First-principles data

At the DFT-r2SCAN level, NbRe2Al [Fm-3m, #225] (NM calculation) shows a mean atomic volume of 15 A^3/atom.

At the r2SCAN+U level, rubidium manganese trichloride [P6322, #182] shows a mean atomic volume of 33 A^3/atom.

At the DFT-r2SCAN level, VMnSi4 [P4/mmm] (no spin) shows a mean atomic volume of 12 A^3/atom.

According to DFT-r2SCAN, Mn2CoNi [P4/mmm, #123] has a mean atomic volume of 12 A^3/atom.